Computed values

Q: What does r2SCAN on HSE06 geometries give for a silver substitutional on titanium in tetragonal strontium titanate (charge 0, spin 1/2, about C1 symmetry, nucleus: Sr with 12 O at 2.57 to 2.95 Å, 3.39 Å from the atom with the most spin, mean of 2 alike) (remark: this charge is never the stable one; some of the distortion may be the host's own)?
A: The CQ(⁸⁷Sr) is 11.1 MHz and the site spin magnetisation (Voronoi-cell integration) is -0.001 electrons.